First-principles data

Task: estimate the DFT (PBEsol) result for Ir3PtAl4 (P2/m).
Answer: calculated E_g 0.00 eV

Task: estimate the rVV10 result for Lu2CCl2 (P-3m1) (keeping the Sc2CCl2 lattice).
Answer: calculated E_g 0.49 eV